At the harmonic transition-state theory on optB88-vdW//rev-vdW-DF2 level, the reaction Ru(acac)2(CO)2* → Ru(acac)2(CO)* + CO* on Ru(0001) precovered with 7.5 O per nm² (1.59 nm² cell, acac: acetylacetonate) (remark: the same calculation in rev-vdW-DF2 missed its lab check on clean surfaces' barriers; any barrier to entering the layer is left out; may be too fast, as any rise to the separated fragments isn't counted) shows a log10 of the reactive sticking coefficient at 300 °C, neglecting site blocking by the layer of 0.0. At the harmonic transition-state theory on optB88-vdW//rev-vdW-DF2 level, the reaction Ir(EtCp)(chd)* → Ir(EtCp)* + chd* on Ir(211) precovered with 5.5 H per nm² (1.82 nm² cell, chd: 1,3-cyclohexadiene) (remark: the same calculation in rev-vdW-DF2 missed its lab check on clean surfaces' barriers; DFT didn't follow the whole path; the saddle is mainly another motion than the bond's breaking; may be too fast, as any rise to the separated fragments isn't counted) shows a log10 of the reactive sticking coefficient at 300 °C, neglecting site blocking by the layer of 0.0. According to harmonic transition-state theory on r2SCAN+rVV10//rev-vdW-DF2, the reaction MoH2Cp2* → MoHCp2* + H* on Mo(110) precovered with 11.4 O per nm² (A = 1.75 nm²) (remark: the same calculation in rev-vdW-DF2 missed its lab check on clean surfaces' barriers; the layer has a lower arrangement that the search missed; the barrier may be far too high, as the path may not begin at the reactant's lowest pose; the layer rearranges into a higher form than its reference, and a lower one may exist; only an estimate, as no saddle converged; may be too fast, as any rise to the separated fragments isn't counted) has a log10 of the reactive sticking coefficient at 300 °C, neglecting site blocking by the layer of 0.0. According to harmonic transition-state theory on r2SCAN+rVV10//rev-vdW-DF2, the SiHCl3* → SiHCl2* + Cl* elementary reaction on Si-terminated NbSi2 ((10-12) facet) with an Cl precoverage of 9.1 per nm² (A = 1.53 nm²) (remark: the same calculation in rev-vdW-DF2 missed its lab check on clean surfaces' barriers; the layer has a lower arrangement that the search missed; the surface itself rearranges; counts from the reactant's rearranged layer; the top may be too high, as its layer is in a higher form than the reactant's; the search may have missed a lower arrangement of the layer; may include a further rebuilding of the surface) has a log10 of the reactive sticking coefficient at 300 °C, neglecting site blocking by the layer of -21.2. At the harmonic transition-state theory on optB88-vdW//rev-vdW-DF2 level, the reaction Co(Me-amd)2* → Co(CH3NC(CH2)NCH3)(Me-amd)* + H* on Si-terminated CoSi2(111) precovered with 8.1 H per nm² (1.49 nm² cell, Me-amd: N,N'-dimethylacetamidinate) (remark: the same calculation in rev-vdW-DF2 missed its lab check on clean surfaces' barriers; the layer has a lower arrangement that the search missed; may be too fast, as any rise to the separated fragments isn't counted) shows a log10 of the reactive sticking coefficient at 300 °C, neglecting site blocking by the layer of 0.0. According to harmonic transition-state theory on r2SCAN+rVV10//rev-vdW-DF2, HCHO* → HCO* + H* on Rh(111) precovered with 9.9 CO/nm² (A = 1.01 nm²) (remark: the same calculation in rev-vdW-DF2 missed its lab check on clean surfaces' barriers; the barrier may be too high, as the path starts above the reactants' lowest state; any barrier to entering the layer is left out; the slab's lower magnetic state isn't used) has a log10 of the reactive sticking coefficient at 300 °C, neglecting site blocking by the layer of -0.1. At the harmonic transition-state theory on RPBE//rev-vdW-DF2 level, the reaction SiH3Cl* → SiH3* + Cl* on Ni-terminated δ-Ni2Si(100) (axes b < a < c) precovered with 13.4 Si per nm² (A = 1.05 nm²) shows a log10 of the reaction probability per gas-surface collision at 300 °C of -10.8. According to harmonic transition-state theory on r2SCAN+rVV10//rev-vdW-DF2, the reaction SiCl4* → SiCl3* + Cl* on Si-terminated NiSi2(111) precovered with 8.7 Cl per nm² (1.15 nm² cell) (remark: the same calculation in rev-vdW-DF2 missed its lab check on clean surfaces' barriers; the barrier may be too high, as the path starts above the reactants' lowest state; the surface itself rearranges; the layer rearranges into a higher form than its reference, and a lower one may exist; the barrier may be too low, as DFT didn't follow the whole path; may be too fast, as any rise to the separated fragments isn't counted) has a log10 of the reactive sticking coefficient at 300 °C, neglecting site blocking by the layer of -29.4.